Compound, Case, Theory, Remark, Molecular adsorption energy (negative if bound) [eV]
OH-terminated amorphous SiO2 (4.1 OH nm⁻²), "AlCl3 adsorbed, 1.45 nm² cell", ωB97M-V//r2SCAN+rVV10, not checked against measurements; one patch of a glass that a learned potential made; the reference surface relaxed to a lower form; the slab has a lower form, -1.79